With HSE, we obtain for the calcium oxide CaO3 [Aea2, No. 41] a ΔH_f of -1.45 eV/atom.